| Crystal | System | Method | Total spin population on the In atoms [electrons] | Total spin population on the N atoms [electrons] | Total spin population on the O atoms [electrons] |
|---|---|---|---|---|---|
| c-In2O3 | N substitutional on O (N_O), q = +2, S = 1/2, approximately C1 symmetry | DD-PBE0 on HSE06 geometries | 0.01 | 0.64 | 0.35 |